* SrAgAs(11-20) slab in P63/mmc, #194, 4.4 Å thick layer: revPBE+D3(BJ) ionization potential (IP) 3.66 eV
* BAs in P63/mmc, #194, 2D sheet, thickness 1 layer: DFT (LDA) electron affinity (EA) 4.37 eV
* LaCoSi(100) slab in P4/nmm, #129, 4.0 Å thick layer: optB86b-vdW (remark: doubtful: it includes the strain energy of another functional's geometry) surface energy 1.45 J m-2
* BaSr2O3(10-10) slab in P-3m1, #164, 12.8 Å thick layer: DFT (PBEsol) surface energy 1.31 J m-2
* Hf2SnGeO8 in Immm, #71: DFT (PBE) (remark: doubtful: it includes the strain energy of another functional's geometry) formation enthalpy -2.46 eV per atom
* chalcopyrite AgInSe2 in I-42d, #122, lead-on-indium substitution (Pb_In), substituted fraction x = 1/8: DFT (PBE) calculated energy separation between the highest filled and lowest empty states 0.000 eV
* ordered PbS0.8Se0.2 in R-3m, #166: MACE-MPA-0 (machine-learned potential) formation enthalpy -0.55 eV per atom
* B20 CoSi: DFT (PBEsol) lattice constant a 4.387 Å [expt.: a = 4.44 Å (FeSi type (B20))]
* CoPdNi in I4mm, #107: PET-OMat-S (machine-learned potential) lowest ω_opt(Γ) (< 0 if imaginary) 136.7 cm⁻¹
* LaLuN2(110) slab in P4/mmm, #123, 12.4 Å thick layer: MACE-MPA-0 (machine-learned potential) surface energy 0.48 J m-2
* LiGaO2(001) slab in I41/amd, #141, 8.5 Å thick layer: hybrid DFT (HSE06) electron affinity (EA) 3.57 eV
* Al4BiAs2Sb in R3m, #160: DFT (PBE) lattice constant a 4.260 Å, unit-cell edge length c 41.88 Å, mass density 4.455 g/cm³, average nearest-neighbor distance ⟨d_NN⟩ 2.552 Å, minimum nearest-neighbour distance 2.485 Å
* zircon (ZrSiO4): PBE0@PBE calculated minimum vertical band gap 7.913 eV
* TaGe2(0001) slab in P6222, #180, 9.0 Å thick layer: DFT (PBEsol) D(E) averaged from about 0.2 eV below to about 0.2 eV above E_F 0.682 states/eV per atom
* ordered KI0.75Cl0.25 in Im-3m, #229: DFT (PBEsol) electron effective mass 0.31 m_e
* Th2CeO6 in Immm, #71: r2SCAN+D4 formation enthalpy -4.08 eV per atom
* Zr2SnPtS8 in C2/m: DFT (PBE) average volume per atom 23.3 Å3/atom
* rhombohedral LaOF(0001) slab, 20.1 Å thick layer: DFT (PBEsol) ionization potential (IP) 5.64 eV
* MgCd2SeTe2(010) slab in Cm, #8, 4.5 Å thick layer: HSE06@PBE electron affinity (EA) 3.19 eV
* K in Im-3m, (110) surface, 11.2 Å film: WC (remark: doubtful: it includes the strain energy of another functional's geometry) surface energy 0.12 J m-2 [expt.: K (bcc, Im-3m): mean surface energy = 0.149 J/m²]
* TiSiO4 in C2, #5, gallium-on-silicon substitution (Ga_Si), substituted fraction x = 1/6: DFT (PBEsol) (remark: doubtful: the moment doesn't fit the electron count, so bands are partly filled on this k-mesh) calculated widest band gap in the vicinity of the Fermi level 3.941 eV, calculated energy separation between the highest filled and lowest empty states 0.000 eV
* TaWS4 in Cm, #8: PBE+D3(BJ) formation enthalpy -1.07 eV per atom
* orthorhombic CaCl2 in Pnnm, #58: DFT (PBEsol) formation enthalpy -2.44 eV per atom [expt.: formation enthalpy = -795.8 kJ/mol (hydrophilite, 298.15 K)]
* PbSe in Cmcm, #63, 2D sheet, 3-layer slab: DFT (LDA) electron affinity (EA) 3.68 eV [expt.: PbSe (Fm-3m): electron affinity = 4.2 eV]
* KAgSiO3 in C2/c: SevenNet-l3i5 (machine-learned potential) (remark: doubtful: it relaxed to a cell whose proportions differ from the given one's by over 8%) formation enthalpy -1.79 eV per atom
* NaMoSO(11-20) slab in R3m, #160, 7.6 Å thick layer: r2SCAN+rVV10 (remark: doubtful: the cells may differ in a second way, such as a distortion that only some of them made, so their differences needn't come from the stated change) D(E) averaged from about 0.2 eV below to about 0.2 eV above E_F 0.309 states/eV per atom
* HfMoN2 in P-6m2: DFT (PBE) Debye temperature from elastic wave velocities 592.3 K
* WMnCo2P2 in Pmn21, #31: SevenNet-l3i5 (machine-learned potential) lowest ω_opt(Γ) (< 0 if imaginary) 82.87 cm⁻¹
* NbTaC(11-20) slab in P3m1, #156, 6.3 Å thick layer: DFT (PBE) work function 3.49 eV
* CdI2-type HfS2, 2D sheet, thickness 1 layer: vdW-DF-cx electron affinity (EA) 5.26 eV
* Si2CGe in P3m1, #156: DFT (PBEsol) average volume per atom 15.1 Å3/atom
* NbNi2Al in Fm-3m: PET-OMat-S (machine-learned potential) formation enthalpy -0.43 eV per atom